DFT results

Q: What does WC give for K2NiF4-type Sr₂VO₄?
A: The magnetic moment per atom is 0.12 μB/atom.

Q: What does DFT (PBEsol) give for Fe₅Co₃ (space group Im-3m, cubic) (+0.8% (001) biaxial strain)?
A: The magnetic moment per atom is 2.28 μB/atom.

Q: What does PBEsol0 give for Cu₂CoSnS₄ (space group Fmm2, orthorhombic) (+3% axial strain in the [001] direction)?
A: The magnetic moment per atom is 0.00 μB/atom.

Q: What does RPBE give for Cs₂HfVBr₆ (space group P-3m1, trigonal)?
A: The magnetic moment per atom is 0.17 μB/atom.